First-principles data

Q: What does r2SCAN+rVV10 give for the band of the Si-O stretch of OH bonded to Si (2 modes per cell) at the reacting site before the step O-H* + (O)2Hf(NEtMe)2* → (O)3Hf(NEtMe)* + HNEtMe (earlier: Hf(NEtMe)4 binds at O-H and loses NEtMe as HNEtMe, then the grafted group loses NEtMe as HNEtMe to another O-H) on amorphous SiO2 with 4.1 OH/nm² (1.5 nm² cell) (remark: such values missed their lab check in r2SCAN+rVV10; one small patch, and a learned potential made the glass)?
A: The ν̃_harm of the band's lowest-wavenumber component is 985 cm^-1, the maximum harmonic wavenumber among the band's modes is 999 cm^-1, the harmonic infrared absorption frequency for surface-normal polarisation is 999 cm^-1 and the harmonic vibrational frequency (E ∥ surface) is 989 cm^-1.